DFT results

beta-Ga₂O₃ [C2/m], manganese-on-gallium substitution, charge 0, spin 2, on the Ga site with 6 O at a mean 2.00 Å, about C1 symmetry, nucleus: O with 3 Ga at 1.84 to 2.03 Å and 1 Mn at 2.21 Å, 2.21 Å from the atom with the most spin by HSE06 => isotropic hyperfine interaction with the oxygen-17 nucleus -12.0 MHz, ¹⁷O anisotropic HFCC A_aniso (A∥ = A_iso + 2A_aniso) -2.42 MHz, Voronoi atomic spin population ρ 0.057 electrons, local s-channel spin population (PAW-sphere projection) 0.005 electrons, N_p↑ − N_p↓ in the atom's PAW sphere 0.037 electrons